Q: What does ωB97X-D3(BJ) give for the gas-phase protolysis Ni(dmap)2 + CH3OH → Ni(CH3O)(dmap) + Hdmap (Hdmap: 1-dimethylamino-2-propanol, dmap: 1-dimethylamino-2-propoxide)?
A: The first reactant's reacting Ni–O bond length is 1.84 Å, the Mayer bond order of the first reactant's reacting nickel–oxygen bond is 1.19, the Hirshfeld stockholder charge of the first reactant's nickel atom is 0.17 e, the d(H–O) of the reacting bond in the second reactant is 0.96 Å and the BO_Mayer(H–O) of the reacting bond in reactant 2 is 0.98.